Calculated properties

Compound & System & Method & Remark & Stable charge state across the Si0.75Ge0.25 band gap [e] \\
\hline
Ge on Si's site near the interface of SiO2 on Si0.75Ge0.25(110) strained to Si & 5.0 Å deep in the a-SiO2 layer measured from interface 1, bonded to 4 O & HISS & one site in one model; shallow levels aren't counted & 0.00 \\
regular Hf atom (as a self-trapping site) near the interface of HfO2/SiO2 on Si0.75Ge0.25(001) strained to Si & located 2.8 Å into the amorphous HfO2 film from interface 3, the second SiO2/HfO2 interface, bonded to 5 O atoms & HSE & one site in one model; shallow levels aren't counted & 0.00 \\